crystal	space group	system	method	nearest-neighbour N–Cd distance, charge state -1 [angstrom]	off-centre displacement of the N atom at charge -1 [angstrom]
zinc-blende CdTe	F-43m, no. 216	N(Te) center	DD-RSH-CAM	2.19	0.01